Simulation summary

We ran r²SCAN+rVV10 on a Mo₂GaC(0001) (P6₃/mmc)/Ga₂AsP(112) (P4̄m2) [zincblende (110)] stack (remark: this method failed a lab check: work of separation) and found that its work of separation (WoS) is 3.20 J/m2.
When the interface between Bi(0001) and LiNbO₃(112̄0) (lithium niobate type) is calculated with r²SCAN+rVV10 with HSE06 band edges, the Ec − EF at the interface is 1.13 eV.